(101) surface of α-cristobalite SiO2 with a single-silanol density of 4.9 nm⁻², adsorbed product of the step La-O-H* + HfCl4 → La-O-HfCl3* + HCl (earlier: LaCp3 binds at O-H and loses Cp as CpH, then H2O replaces the grafted group's Cp with OH, releasing CpH (twice)), coverage 0.61 × 10¹⁴ cm⁻² by r2SCAN on r2SCAN+rVV10 geometries (remark: the product may have lower forms) => adsorbate-induced VL shift vs. the surface before adsorption 0.21 eV
amorphous Al2O3 with a surface fluorine density of 7.2 nm⁻², reacted XeF2 (split into Xe (with no bond to the surface) and 2 × F (on Al)), coverage 0.90 × 10¹⁴ cm⁻² by r2SCAN on r2SCAN+rVV10 geometries (remark: one small patch, and a learned potential made the glass; the surface is metastable, as it has a lower form; other products may be lower) => adsorbate-induced VL shift vs. the surface before adsorption 0.36 eV
non-crystalline HfO2 carrying 6.7 OH per nm² of surface, intact adsorbed NMe3, coverage 0.84 × 10¹⁴ cm⁻² by r2SCAN on r2SCAN+rVV10 geometries (remark: one small patch, and a learned potential made the glass) => adsorbate-induced VL shift vs. the surface before adsorption -0.39 eV
H-capped Si(111) with H bonded 1:1 to the top-layer Si atoms, adsorbed product of the step Si-H* + HfCl4 → Si-HfCl3* + HCl, coverage 0.87 × 10¹⁴ cm⁻² by r2SCAN on r2SCAN+rVV10 geometries (remark: the product may have lower forms) => adsorbate-induced VL shift vs. the surface before adsorption 0.02 eV
beta-Si3N4 (10-10) (clean surface), reacted HfCl4 (split into Cl2Hf (on N and Si) and 2 × Cl (on Si)), coverage 0.76 × 10¹⁴ cm⁻² by r2SCAN on r2SCAN+rVV10 geometries (remark: other products may be lower) => adsorbate-induced VL shift vs. the surface before adsorption -0.18 eV
Si0.5Ge0.5(100)-(2×1), with one H on each dimer atom, reacted hexafluoroacetylacetone (enol) (turned into C5H3F6O2 (with H from the slab, on Si)), coverage 0.82 per nm² by r2SCAN on r2SCAN+rVV10 geometries (remark: one random arrangement of the alloy; other products may be lower) => adsorbate-induced VL shift vs. the surface before adsorption 0.72 eV